Simulation summary

Nb<sub>2</sub>BaO<sub>6</sub> (Pbam), Nb-site vacancy (V<sub>Nb</sub>), in the growth regime where the defect forms most readily by r²SCAN with HSE06 band edges => formation energy with Fermi level in mid gap 5.15 eV
pyrochlore Sn<sub>2</sub>Lu<sub>2</sub>O<sub>7</sub>, interstitial Sn (Sn<sub>i</sub>), in the growth regime where the defect forms most readily by r²SCAN with HSE06 band edges (remark: further charges may be stable) => formation energy with Fermi level in mid gap 3.60 eV
Ga<sub>4</sub>Sr<sub>3</sub>O<sub>9</sub> (P-1), Cl on the O site (Cl<sub>O</sub>), Wyckoff 2i, x = 0.3, y = 0.64, z = 0.91, growth conditions giving the defect its lowest formation energy by r²SCAN with HSE06 band edges => formation energy with Fermi level in mid gap 0.64 eV
pyrochlore Y2Ge2O7 (Fd-3m), Gd on Y's site, in the growth that favours it most by r²SCAN with HSE06 band edges => formation energy with Fermi level in mid gap 0.11 eV
YAG (Al<sub>5</sub>Y<sub>3</sub>O<sub>12</sub>), Ti on the Y site (Ti<sub>Y</sub>), in the growth regime where the defect forms most readily by r²SCAN with HSE06 band edges => formation energy with Fermi level in mid gap 0.76 eV
NbInSr<sub>2</sub>O<sub>6</sub> (P2<sub>1</sub>/c), In-on-Sr antisite defect (In<sub>Sr</sub>), in the growth regime where the defect forms most readily by r²SCAN with HSE06 band edges => formation energy with Fermi level in mid gap 0.64 eV
hexagonal TiBaO<sub>3</sub> (P6<sub>3</sub>/mmc), interstitial Ti (Ti<sub>i</sub>), in the growth regime where the defect forms most readily by r²SCAN with HSE06 band edges (remark: further charges may be stable; The perfect crystal gains by a distortion that a defect or a carrier set off in another calculation, so it is probably unstable at 0 K, and these numbers are for the undistorted form) => formation energy with Fermi level in mid gap -2.41 eV
SnMgO<sub>3</sub> (R3c), Sn-on-Mg antisite defect (Sn<sub>Mg</sub>), in the growth regime where the defect forms most readily by r²SCAN with HSE06 band edges (remark: further charges may be stable) => formation energy with Fermi level in mid gap -1.71 eV
titanite-type CaGe<sub>2</sub>O<sub>5</sub> (C2/c), Al on the Ge site (Al<sub>Ge</sub>), Wyckoff site 4a, (x, y, z) = (0, 0, 0), atomic chemical potentials minimizing the defect formation energy by r²SCAN with HSE06 band edges (remark: further charges may be stable) => formation energy with Fermi level in mid gap 0.82 eV
UBa<sub>2</sub>Na<sub>2</sub>O<sub>2</sub>S<sub>4</sub> (P-1), F on the S site (F<sub>S</sub>), Wyckoff 2i, x = 0.32, y = 0.66, z = 0.82, growth conditions giving the defect its lowest formation energy by r²SCAN with HSE06 band edges (remark: further charges may be stable) => formation energy with Fermi level in mid gap 0.62 eV
CdK<sub>2</sub>O<sub>2</sub> (Pbcn), Cl on the O site (Cl<sub>O</sub>), in the growth regime where the defect forms most readily by r²SCAN with HSE06 band edges => formation energy with Fermi level in mid gap 0.70 eV
Cd3BeS4 (P-43m), Gd on Cd's site, in the growth that favours it most by r²SCAN with HSE06 band edges => formation energy with Fermi level in mid gap 0.64 eV
BaAl<sub>2</sub>P<sub>4</sub>O<sub>14</sub> (P-1), Si on the Al site (Si<sub>Al</sub>), in the growth regime where the defect forms most readily by r²SCAN with HSE06 band edges => formation energy with Fermi level in mid gap 0.78 eV
cubic Sc<sub>2</sub>O<sub>3</sub> (Ia-3), Al interstitial (Al<sub>i</sub>), in the growth regime where the defect forms most readily by r²SCAN with HSE06 band edges => formation energy with Fermi level in mid gap 0.23 eV
ZnCd<sub>2</sub>MgO<sub>4</sub> (Imma), H interstitial (H<sub>i</sub>), in the growth regime where the defect forms most readily by r²SCAN with HSE06 band edges => formation energy with Fermi level in mid gap 0.18 eV
NbRbO<sub>3</sub> (P4mm), F on the O site (F<sub>O</sub>), Wyckoff position 2c at (0.5, 0, 0.6), growth conditions giving the defect its lowest formation energy by r²SCAN with HSE06 band edges (remark: further charges may be stable) => formation energy with Fermi level in mid gap -0.42 eV
ZrO<sub>2</sub> (P4<sub>2</sub>/nmc), Nb on the Zr site (Nb<sub>Zr</sub>), in the growth regime where the defect forms most readily by r²SCAN with HSE06 band edges => formation energy with Fermi level in mid gap -0.81 eV
double perovskite Ba2YSbO6 (Fm-3m), Ba on Y's site, in the growth that favours it most by r²SCAN with HSE06 band edges (remark: further charges may be stable) => formation energy with Fermi level in mid gap 0.34 eV
cassiterite (SnO<sub>2</sub>), K interstitial (K<sub>i</sub>), in the growth regime where the defect forms most readily by r²SCAN with HSE06 band edges => formation energy with Fermi level in mid gap 4.51 eV
Hf<sub>3</sub>N<sub>4</sub> (C2/m), Nb on the Hf site (Nb<sub>Hf</sub>), Wyckoff 4i, x = 0.23, y = 0, z = 0.73, growth conditions giving the defect its lowest formation energy by r²SCAN with HSE06 band edges (remark: further charges may be stable) => formation energy with Fermi level in mid gap -0.42 eV
TiAl<sub>4</sub>O<sub>8</sub> (C2/m), Ti-on-Al antisite defect (Ti<sub>Al</sub>), Wyckoff 4i, x = 0.24, y = 0, z = 0.63, growth conditions giving the defect its lowest formation energy by r²SCAN with HSE06 band edges (remark: further charges may be stable; Its formation energy is below zero at every Fermi level, so either the crystal takes up this defect in bulk, or a competing phase that would limit it isn't listed) => formation energy with Fermi level in mid gap -1.58 eV
Dy3CuGeSe7 (P63), substitutional Gd impurity at the Dy site, growth conditions most conducive to defect formation by r²SCAN with HSE06 band edges => formation energy with Fermi level in mid gap -0.04 eV
TiZr<sub>3</sub>Sr<sub>4</sub>O<sub>12</sub> (P-1), Nb on the Ti site (Nb<sub>Ti</sub>), in the growth regime where the defect forms most readily by r²SCAN with HSE06 band edges (remark: further charges may be stable) => formation energy with Fermi level in mid gap -1.75 eV
YOF (Pnma), F on O's site, in the growth that favours it most by r²SCAN with HSE06 band edges (remark: further charges may be stable) => formation energy with Fermi level in mid gap -1.16 eV